First-principles data

non-crystalline Hf28.2Al5.5Zr2.9O49.5N14 by r2SCAN+rVV10 (remark: a learned potential made the glass) -> specific heat capacity in the harmonic approximation at 100 K 0.118 J/(g K), specific heat capacity in the harmonic approximation at 150 K 0.177 J/(g K), specific heat capacity in the harmonic approximation at 200 K 0.224 J/(g K), specific heat capacity in the harmonic approximation at 250 K 0.261 J/(g K), specific heat capacity in the harmonic approximation at 300 K 0.288 J/(g K), specific heat capacity in the harmonic approximation at 400 K 0.323 J/(g K)
amorphous Sb35Ge13Se27Te25 by r2SCAN+rVV10 (remark: a learned potential made the glass) -> specific heat capacity in the harmonic approximation at 500 K 0.234 J/(g K), specific heat capacity in the harmonic approximation at 600 K 0.235 J/(g K)
non-crystalline Sn-Zn-Si-In-O (cation ratio Sn:Zn:Si:In = 53:22:15:10) by r2SCAN+rVV10 (remark: a learned potential made the glass) -> specific heat capacity in the harmonic approximation at 500 K 0.496 J/(g K), specific heat capacity in the harmonic approximation at 600 K 0.514 J/(g K)
non-crystalline Sn-In-Ge-O (cation ratio Sn:In:Ge = 50:30:20) by r2SCAN+rVV10 (remark: a learned potential made the glass) -> specific heat capacity in the harmonic approximation at 500 K 0.458 J/(g K), specific heat capacity in the harmonic approximation at 600 K 0.474 J/(g K)
amorphous Ni65Hf16N10Co9 by r²SCAN (remark: a learned potential made the glass) -> specific heat capacity in the harmonic approximation at 500 K 0.324 J/(g K), specific heat capacity in the harmonic approximation at 600 K 0.328 J/(g K)
non-crystalline Si-Al-B-Ti-O (cation ratio Si:Al:B:Ti = 55:27:11:7) by r2SCAN+rVV10 (remark: a learned potential made the glass; the cells have voids) -> specific heat capacity in the harmonic approximation at 100 K 0.265 J/(g K), specific heat capacity in the harmonic approximation at 150 K 0.420 J/(g K), specific heat capacity in the harmonic approximation at 200 K 0.551 J/(g K), specific heat capacity in the harmonic approximation at 250 K 0.662 J/(g K), specific heat capacity in the harmonic approximation at 300 K 0.754 J/(g K), specific heat capacity in the harmonic approximation at 400 K 0.892 J/(g K)
amorphous Al65Ca19B16 oxynitride with 38% N by r2SCAN+rVV10 (remark: a learned potential made the glass) -> specific heat capacity in the harmonic approximation at 100 K 0.246 J/(g K), specific heat capacity in the harmonic approximation at 150 K 0.412 J/(g K), specific heat capacity in the harmonic approximation at 200 K 0.556 J/(g K), specific heat capacity in the harmonic approximation at 250 K 0.675 J/(g K), specific heat capacity in the harmonic approximation at 300 K 0.771 J/(g K), specific heat capacity in the harmonic approximation at 400 K 0.907 J/(g K)
amorphous Ge45Sb25Te30 by r2SCAN+rVV10 (remark: a learned potential made the glass) -> specific heat capacity in the harmonic approximation at 100 K 0.185 J/(g K), specific heat capacity in the harmonic approximation at 150 K 0.213 J/(g K), specific heat capacity in the harmonic approximation at 200 K 0.226 J/(g K), specific heat capacity in the harmonic approximation at 250 K 0.233 J/(g K), specific heat capacity in the harmonic approximation at 300 K 0.237 J/(g K), specific heat capacity in the harmonic approximation at 400 K 0.241 J/(g K)
non-crystalline Al-Si-Ca-O (cation ratio Al:Si:Ca = 56:23:21) by r2SCAN+rVV10 (remark: a learned potential made the glass) -> specific heat capacity in the harmonic approximation at 500 K 0.961 J/(g K), specific heat capacity in the harmonic approximation at 600 K 1.01 J/(g K)
amorphous Sn64W20Al16 oxide by r2SCAN+rVV10 (remark: a learned potential made the glass) -> specific heat capacity in the harmonic approximation at 100 K 0.156 J/(g K), specific heat capacity in the harmonic approximation at 150 K 0.232 J/(g K), specific heat capacity in the harmonic approximation at 200 K 0.293 J/(g K), specific heat capacity in the harmonic approximation at 250 K 0.339 J/(g K), specific heat capacity in the harmonic approximation at 300 K 0.375 J/(g K), specific heat capacity in the harmonic approximation at 400 K 0.422 J/(g K)
amorphous cobalt-zirconium-iron-boron (82 at.% Co, 7 at.% Zr, 5 at.% Fe and 6 at.% B) by r²SCAN (remark: a learned potential made the glass; some cells are partly ordered) -> specific heat capacity in the harmonic approximation at 100 K 0.231 J/(g K), specific heat capacity in the harmonic approximation at 150 K 0.310 J/(g K), specific heat capacity in the harmonic approximation at 200 K 0.352 J/(g K), specific heat capacity in the harmonic approximation at 250 K 0.376 J/(g K), specific heat capacity in the harmonic approximation at 300 K 0.390 J/(g K), specific heat capacity in the harmonic approximation at 400 K 0.406 J/(g K)
amorphous cobalt-iron-tantalum-zirconium (44 at.% Co, 38 at.% Fe, 11 at.% Ta and 7 at.% Zr) by r²SCAN (remark: a learned potential made the glass; some cells are partly ordered) -> specific heat capacity in the harmonic approximation at 100 K 0.199 J/(g K), specific heat capacity in the harmonic approximation at 150 K 0.260 J/(g K), specific heat capacity in the harmonic approximation at 200 K 0.289 J/(g K), specific heat capacity in the harmonic approximation at 250 K 0.305 J/(g K), specific heat capacity in the harmonic approximation at 300 K 0.315 J/(g K), specific heat capacity in the harmonic approximation at 400 K 0.325 J/(g K)
non-crystalline silicon-nitrogen-oxygen-hydrogen (30 at.% Si, 25 at.% N, 10 at.% O and 35 at.% H, 2.206 g/cm3) by r2SCAN+rVV10 (remark: a learned potential made the glass) -> specific heat capacity in the harmonic approximation at 500 K 1.21 J/(g K), specific heat capacity in the harmonic approximation at 600 K 1.32 J/(g K)
amorphous Fe74B15Hf11 by r²SCAN (remark: a learned potential made the glass) -> specific heat capacity in the harmonic approximation at 100 K 0.195 J/(g K), specific heat capacity in the harmonic approximation at 150 K 0.267 J/(g K), specific heat capacity in the harmonic approximation at 200 K 0.308 J/(g K), specific heat capacity in the harmonic approximation at 250 K 0.333 J/(g K), specific heat capacity in the harmonic approximation at 300 K 0.348 J/(g K), specific heat capacity in the harmonic approximation at 400 K 0.367 J/(g K)
non-crystalline germanium-tellurium-sulfur (19 at.% Ge, 42 at.% Te and 39 at.% S) by r2SCAN+rVV10 (remark: a learned potential made the glass; the alloy has partly unmixed) -> specific heat capacity in the harmonic approximation at 100 K 0.203 J/(g K), specific heat capacity in the harmonic approximation at 150 K 0.243 J/(g K), specific heat capacity in the harmonic approximation at 200 K 0.266 J/(g K), specific heat capacity in the harmonic approximation at 250 K 0.280 J/(g K), specific heat capacity in the harmonic approximation at 300 K 0.289 J/(g K), specific heat capacity in the harmonic approximation at 400 K 0.298 J/(g K)
amorphous tungsten-copper (59 at.% W and 41 at.% Cu) by r²SCAN (remark: a learned potential made the glass) -> specific heat capacity in the harmonic approximation at 500 K 0.182 J/(g K), specific heat capacity in the harmonic approximation at 600 K 0.183 J/(g K)
non-crystalline Nb-Ta-Ti-Te-O (cation ratio Nb:Ta:Ti:Te = 35:24:16:25) by r2SCAN+rVV10 (remark: a learned potential made the glass) -> specific heat capacity in the harmonic approximation at 500 K 0.477 J/(g K), specific heat capacity in the harmonic approximation at 600 K 0.494 J/(g K)
non-crystalline (Zr0.5Te0.5)O2 by r2SCAN+rVV10 (remark: a learned potential made the glass) -> specific heat capacity in the harmonic approximation at 500 K 0.475 J/(g K), specific heat capacity in the harmonic approximation at 600 K 0.490 J/(g K)
amorphous Ni81Zr19 by r²SCAN (remark: a learned potential made the glass) -> specific heat capacity in the harmonic approximation at 500 K 0.375 J/(g K), specific heat capacity in the harmonic approximation at 600 K 0.378 J/(g K)
non-crystalline (Zr0.39Te0.61)O2 by r2SCAN+rVV10 (remark: a learned potential made the glass) -> specific heat capacity in the harmonic approximation at 100 K 0.183 J/(g K), specific heat capacity in the harmonic approximation at 150 K 0.262 J/(g K), specific heat capacity in the harmonic approximation at 200 K 0.321 J/(g K), specific heat capacity in the harmonic approximation at 250 K 0.365 J/(g K), specific heat capacity in the harmonic approximation at 300 K 0.397 J/(g K), specific heat capacity in the harmonic approximation at 400 K 0.439 J/(g K)
amorphous nickel-cobalt-phosphorus (82 at.% Ni, 12 at.% Co and 6 at.% P) by r²SCAN (remark: a learned potential made the glass; some cells are partly ordered) -> specific heat capacity in the harmonic approximation at 500 K 0.423 J/(g K), specific heat capacity in the harmonic approximation at 600 K 0.428 J/(g K)
amorphous Hf80Ta15Zr5 oxide by r2SCAN+rVV10 (remark: a learned potential made the glass) -> specific heat capacity in the harmonic approximation at 500 K 0.328 J/(g K), specific heat capacity in the harmonic approximation at 600 K 0.339 J/(g K)
non-crystalline (Al0.8Sc0.12La0.08)2O3 by r2SCAN+rVV10 (remark: a learned potential made the glass) -> specific heat capacity in the harmonic approximation at 100 K 0.217 J/(g K), specific heat capacity in the harmonic approximation at 150 K 0.364 J/(g K), specific heat capacity in the harmonic approximation at 200 K 0.490 J/(g K), specific heat capacity in the harmonic approximation at 250 K 0.593 J/(g K), specific heat capacity in the harmonic approximation at 300 K 0.673 J/(g K), specific heat capacity in the harmonic approximation at 400 K 0.783 J/(g K)
non-crystalline La-Sr-O (cation ratio La:Sr = 58:42) by r2SCAN+rVV10 (remark: a learned potential made the glass) -> specific heat capacity in the harmonic approximation at 500 K 0.393 J/(g K), specific heat capacity in the harmonic approximation at 600 K 0.399 J/(g K)